DFT results

* Ta2Si2CN4 in P-6m2, No. 187: r2SCAN+rVV10 density ρ 7.92 g/cc, cohesive energy Ec 6.91 eV atom⁻¹
* Lu2Ni2Pb in Cmmm, No. 65: r2SCAN+rVV10 calculated band gap 0.00 eV
* aurous sulfide in Pbcm, No. 57: r2SCAN+rVV10 magnetic moment per atom 0.00 Bohr magnetons per atom
* Pt3HgIn2 in P6/mmm, No. 191: r2SCAN+rVV10 magnetic moment per atom 0.00 Bohr magnetons per atom